Computed values

HSE06 predicts that Y_Ti in baddeleyite-type titanium dioxide (25% Y doping) has a calculated highest occupied to lowest unoccupied eigenvalue gap of 2.433 eV, a total spin moment per cell of 1 μB and a highest spin magnetic moment among all atomic sites of 0.573 μB.